Within PBE, W2NbMoGe2Si6 (space group Pm) (remark: doubtful: it includes the strain energy of another functional's geometry) is found to have a formation energy referenced to the Pm phases of WMoGeSi3 and WNbGeSi3 of 2.796 meV/atom.